Computed values

Sc4O5 [I4/m], (001) surface, 6.5 Å film; HSE06; DOS within ~0.2 eV of EF 0.273 states/eV per atom
CrB-type niobium monoboride; r²SCAN-L; computed energy gap 0.0 eV [measured: band gap = 0 eV (B_f, a metal, no gap)]